First-principles data

According to r2SCAN+rVV10, K2CuNbS4 (Fddd) has a normalized first moment of the occupied S 3p projected density of states about the VBM of -2.38 eV. At the r2SCAN+rVV10 level, tetragonal RbEuBr3 (I4/mcm, #140) shows a normalized first moment of the occupied Br 4p projected density of states about the VBM of -4.69 eV. At the r2SCAN+U+rVV10 level, triclinic RbCu2HfCl8 (P-1, #2) shows a normalized first moment of the occupied Cl 3p projected density of states about the VBM of -2.74 eV. At the r2SCAN+U+rVV10 level, Fe2SbBr8 (C2/m) shows a normalized first moment of the occupied Br 4p projected density of states about the VBM of -2.28 eV.